Computed values

triclinic In$_{15}$IrV$_{15}$AsO$_{64}$ (P1, #1); r²SCAN with spin-orbit coupling; overall single-axis fraction of the VBM spin texture (r2SCAN): 89 %; r2SCAN spin splitting at the conduction band minimum: 8 meV; r2SCAN VBM valley splitting: 0.000 meV